DFT results

When the (100) facet of Zn3Pd (No. 139) (3.7 Å thin film) is calculated with hybrid DFT (HSE06) (remark: doubtful), the density of states within about 0.2 eV of the Fermi level is 0.313 states/eV per atom. When the (110) facet of AuNi2La2 (No. 65) (11.3 Å thin film) is calculated with DFT (r2SCAN), the density of states within about 0.2 eV of the Fermi level is 0.812 states/eV per atom. When the (100) facet of GaPtCoTi (No. 119) (7.7 Å thin film) is calculated with DFT (r2SCAN), the density of states within about 0.2 eV of the Fermi level is 0.613 states/eV per atom. We ran DFT (r2SCAN) on the (100) facet of In4CuPd (No. 97) (13.2 Å thin film) and found that its density of states within about 0.2 eV of the Fermi level is 0.420 states/eV per atom.